Computed values

At the PET-MAD-S 1.6 (machine-learned potential) level, YLuSb (P4/nmm) (constrained to the YScSb lattice) shows a bulk modulus B0 of 75 GPa.